Computed values

Crystal, System, Functional, Remark, "Reaction energy, ΔE [eV]"
"dangling bond on an In atom bonded to two P and one O, close to the interface of In-terminated InP(001) with Al2O3", "0.4 Å into the InP from interface 2, the lower cation-terminated (001) face of InP against Al2O3, total charge +1, reaction: In-H + H in a bond of the channel → bare In + H2", HSE06, "one path at one site in one model; the atom ends bonded to another, not bare; the bonds that change differ from those named; the reactants have a lower arrangement; not checked against measurements", -0.78
O vacancy in the vicinity of the a-SiO2/a-Al2O3 interface, "6.1 Å into the amorphous SiO2 from interface 1, total charge +1, reaction: among the atoms of Si-H-Si, a step that breaks Si-H and forms O-H", HSE06, one path at one site in one model; may include a change elsewhere in the stack; not checked against measurements, 2.16
an As dangling bond (backed by two Ga and one As) near the interface of Al2O3 on As-terminated GaAs(001), "1.6 Å into the GaAs from interface 2, the lower As-terminated (001) face of GaAs against Al2O3, total charge 0, reaction: As• + NH3 → As-NH2 + H", r²SCAN, "one path at one site in one model; the released atom ends up bonded, not free; an end point may not be fully relaxed; the bonds that change differ from those named; the path dips below its start; the reactants have a lower arrangement; not checked against measurements", -0.59
near-interface Ge dangling bond with three Ge back-bonds at GeO2/Ge(001), "0.9 Å into the Ge from interface 1, total charge 0, reaction: Ge-F + H2O → Ge-OH + HF", r²SCAN+rVV10, one path at one site in one model; not checked against measurements, 0.24
Si0.5Ge0.5(001)/SiO2 interface with Si0.5Ge0.5 pseudomorphically strained to Si, "Si dangling bond (backed by two Si and one Ge, a centre of the Pb family) near the interface, 0.9 Å into the Si0.5Ge0.5 from interface 1, total charge 0, reaction: Si-H → bare Si + H in a nearby bond", r²SCAN, one path at one site in one model; the products have a lower arrangement; the same calculation in HSE06 missed its lab check, 1.88
"dangling bond on an As atom bonded to one Al, one Ga and one In, near the interface of Al₂O₃ with As-terminated In₀.₅Ga₀.₅As(001)", "1.1 Å into the In0.5Ga0.5As from interface 1, the upper As-terminated (001) face of In0.5Ga0.5As against Al2O3, total charge 0, reaction: As-H + H′2 → As-H′ + HH′", HISS, one path at one site in one model; an end point may not be fully relaxed; not checked against measurements, 0.00
normal Si-N bond close to the Si(001)/Si3N4 interface, "0.5 Å into the Si from interface 1, total charge 0, reaction: among the atoms of Si-N + HF, a step that breaks F-H and forms Si-F and N-H", r²SCAN+rVV10, one path at one site in one model; not checked against measurements, -0.13
an O vacancy near the interface of SiO2 on the polar faces of GaN, "6.1 Å into the amorphous SiO2 from interface 1, the Ga face, (0001), of GaN against SiO2, total charge 0, reaction: Si-Si + a free H atom → Si• + H-Si, or a bridge of H", r²SCAN, "one path at one site in one model; the start was held apart, and is no minimum; not checked against measurements", -1.97